Computed values

fluorine-functionalized amorphous HfO2 at a coverage of 6.7 F/nm², reaction F* + MoOCl4 → Cl* + MoOFCl3, simulation cell cross-section 1.19 nm² / r2SCAN+rVV10 (remark: one patch of a glass that a learned potential made; the slab has a lower form) / length of the new Cl-Hf bond in the product: 2.35 Å